Simulation summary

Q: What does hybrid DFT (HSE06) give for BaSrS6 (Pc) (2 + 2 superlattice)?
A: The avg. distance from Ba to its 9 NNs is 3.301 angstrom.